{"compound": "alpha-quartz silica", "system": "nitrogen at an interstitial site (N_i)", "method": "r2SCAN with HSE06 band edges", "remark": "a lower state may be missing; such peaks were too low in GaN", "free-to-bound emission peak (radiative hole capture, initial q = -1) [eV]": 2.54}
{"compound": "Σ5 (210) symmetric tilt grain boundary about the [001] axis in L12 Al3Sc, with S substituting for Al", "system": "with 2.68 solute atoms per square nanometre", "method": "PBEsol + Landauer transport", "remark": "the same calculation in r2SCAN missed its lab check on pure metals' clean boundaries; the solute changed the boundary's structure; may not be converged", "segregation-induced change in GB specific resistance [fΩ m²]": 0.48, "area-normalized resistance [fΩ m²]": 1.96, "mean electron reflection probability [%]": 53.2, "Landauer conductance divided by cross-sectional area [×10¹⁵ S/m²]": 0.2711}
{"compound": "thallium molybdenum telluride TlMo3Te3", "space_group": "P63/m, No. 176", "system": "after r2SCAN structural relaxation", "method": "HSE06 + Boltzmann transport with a constant relaxation time", "remark": "the same calculation in r2SCAN missed its lab check on Hall coefficients for a constant mean free path; without dispersion, so weakly bound layers or chains may lie too far apart; its Fermi surface is small, so slight doping could change this greatly; this method found a gap on its coarse mesh, which may be false; a component's sign depends on the scattering that is assumed; so anisotropic that a polycrystal's value can lie far from the mean; numerically unsure, as it hardly conducts in one direction", "weak-field ordinary Hall coefficient at 295 K with the magnetic field along the a axis [×10⁻¹⁰ m³/C]": 20.7, "ordinary weak-field Hall coefficient at 295 K with the field along the c axis (negative for electron-like carriers) [×10⁻¹⁰ m³/C]": -1720, "directionally averaged low-field Hall coefficient R0 at T = 295 K [×10⁻¹⁰ m³/C]": -561}
{"compound": "amorphous Si3N4 with 4.3 NH2 and 4.3 NH per nm²", "system": "reaction N-H* + Ru(EtCp)2 → N-Ru(EtCp)* + EtCpH (Ru(EtCp)2 = bis(ethylcyclopentadienyl)ruthenium) at a full inhibitor layer of acetic acid (bound by AcOH + NH2* → C2H3O2* + NH3; 4.3 per nm²), less one molecule per cell,, 1.16 nm² cell", "method": "optB88-vdW//r2SCAN+rVV10", "remark": "not checked against measurements; its edge-sharing tetrahedra may be unusually reactive; one patch of a glass that a learned potential made; the separated products may be too high; the slab has a lower form", "net reaction energy with reactants and products at infinite separation [eV]": 2.30}
{"compound": "lithium tantalate", "space_group": "R3c, No. 161", "system": "LiNbO3 structure, under uniaxial tensile stress along [10-10]", "method": "HSE06 on r2SCAN geometries", "remark": "the same calculation in r2SCAN missed its lab check", "ideal strength in tension, estimated at the strain where the r2SCAN stress peaks [GPa]": 12.3}
{"compound": "NiSi(010) surface step SiH3(ad) → SiH2(ad) + H(ad) (Ni/Si-terminated, cell edges b < a < c)", "method": "harmonic transition-state theory on rev-vdW-DF2", "remark": "this method missed its lab check on barriers", "log10 of the reverse rate coefficient in s⁻¹ per surface site at 300 °C, for unit coverages of the reacting species": 3.5}
{"compound": "a-InGaZnO (In:Ga:Zn = 1:3:6)", "system": "O atom (neighbours Ga at 1.88 Å (which has 4 O), Zn at 1.93 Å (4 O), Zn at 1.96 Å (4 O)), quenched structure 3, no defects, broadening of 1 eV, energy axis shifted so the ZnO peak matches experiment", "method": "LAK with a full core hole on r2SCAN geometries", "remark": "not checked against measurements; a learned potential made the glass", "σ_peak of the O K-edge absorption (single peak) [Mb]": 1.11}
{"compound": "ZnO (P63mc) with Ti on 2.08% of the Zn sites (8.8×10²⁰ cm⁻³)", "system": "periodic array of neutral dopants, at the undoped r2SCAN lattice, no spin-orbit coupling", "method": "r2SCAN", "remark": "not checked against measurements", "mean energy of the third-lowest Ti d level in the conduction band (above the valence band edge) [eV]": 3.96, "bottom of the third-lowest Ti d level in the conduction band (above the valence band edge) [eV]": 3.61, "top of the third-lowest Ti d level in the conduction band (above the valence band edge) [eV]": 4.46, "filling of the third-lowest Ti d level in the conduction band [%]": 0.0, "share on Ti of the third-lowest Ti d level in the conduction band [%]": 52}